At the HSE06 (relaxed in HSE06) level, interstitial H in amorphous In2O3 (in cells of 150 atoms) (150-atom sample no. 5) (remark: a learned potential made the glass; the activation energy is too high, to judge by measurements on In-Ga-Zn oxides) shows a percolation threshold energy for long-range hopping above the most stable site, charge state +1 of 1.27 eV.
At the DD-PBE0 level, interstitial H in amorphous In-Sn-Zn-O with an In:Sn:Zn atomic ratio of 1:1:1 (realization no. 3 of the 150-atom cell) (remark: a learned potential made the glass; the activation energy is too high, to judge by measurements on In-Ga-Zn oxides) shows a percolation threshold energy for long-range hopping above the most stable site, charge state +1 of 1.10 eV.